B-Ta2O5 (space group C2/c, No. 15), N at an interstitial site (N(i))
functional: r²SCAN
remark: the spin is unsure; a lower state may be missing
N_unpaired (q = +3): 0.0
N_unpaired (q = +1): 0.0
N_unpaired (q = 0): 1
N_unpaired (q = -1): 0.0
N_unpaired (q = -3): 0.0

GeAsSe (space group Pnna, No. 52), P at an interstitial site (P(i))
functional: r2SCAN+rVV10
remark: the spin is unsure; a lower state may be missing; the guest may have taken a host atom's site
N_unpaired (q = +3): 0.0
N_unpaired (q = +2): 1
on-site magnetic moment of P in the +2 charge state, integrated over the PAW sphere: 0.00 Bohr magnetons